## SrLa2SnO6 [R3], +2% biaxial strain in the (0001) plane, other dimensions held
HSE06 hybrid DFT results
calculated minimum direct band gap: 5.093 eV
E_strain: 11.71 meV atom⁻¹
half-trace of the in-plane stress tensor (compression negative): 5.994 GPa

## C11H17NO3 [P1, #1], +1.5% [001] uniaxial strain, lateral dimensions fixed
DD-r2SCANH results
calculated minimum direct band gap: 7.829 eV

## Cs1 O8 Sc1 Se2 [P-3m1, #164], constrained to the ScTlSe2O8 lattice
r2SCAN meta-GGA results
calculated minimum direct band gap: 4.569 eV

## Al8N7As [Fmm2]
evGW0@r2SCAN results
calculated minimum direct band gap: 2.285 eV

## Bi1 Ga1 S1 [C2/m, #12]
DFT-LDA results
remark: doubtful: the gap is so narrow that the bands may be crossed or inverted
calculated minimum direct band gap: 0.080 eV

## Rb2Al2As2O [C2/m]
revM11 results
calculated minimum direct band gap: 6.716 eV
median optical transition energy: 10.50 eV

## As2 Mg1 O8 Sn1 [C2/m, #12], constrained to the MgSnP2O8 lattice
HSE06 hybrid DFT results
calculated minimum direct band gap: 3.923 eV

## Ti3SnO8 [P2], +1.5% uniaxial strain along [100], other dimensions held
SCAN+rVV10 results
calculated minimum direct band gap: 2.923 eV

## C2 Cl3 N1 [Cmc21, #36], 3 GPa
rVV10 results
calculated minimum direct band gap: 3.892 eV

## Ba1 O8 Sr3 [Fmmm, #69], -3% [001] uniaxial strain, lateral dimensions fixed
evGW0@PBEsol results
calculated minimum direct band gap: 5.230 eV

## As2 Be1 [C2/c, #15], 4 GPa
DFT (PBEsol) results
calculated minimum direct band gap: 0.273 eV

## Pb2 S1 Sn1 Te2 [I4/mmm, #139], 1.5 GPa
r2SCAN meta-GGA results
calculated minimum direct band gap: 0.332 eV